With LDA, we obtain for polar orthorhombic (Pca21) Hf0.5Zr0.5O2 with Ca on 6.25% of the cation sites and compensating vacancies on 3.12% of the O sites ((111) film, -2% biaxial strain, one Hf15Zr15Ca2O62 SQS, lowest-barrier unconstrained switching path found, 32 f.u.) (remark: not checked against measurements) a transition-state energy for polarization switching, relative to the initial polar state of 27.4 meV per formula unit.